Computed values

- PbSnF4 (lead tetrafluorostannate) [Amm2]: DFT-PBEsol lattice constant a 5.768 Å, lattice constant b 6.018 Å, lattice constant c 5.938 Å, density 6.476 g/cm³, mean distance to the nearest neighbour 2.330 Å, mean distance from Pb to its 8 nearest neighbours 2.567 Å; vs lab value: PbSnF4 (tetragonal, P4/nmm): density = 6.57 g/cm³ (X-ray density)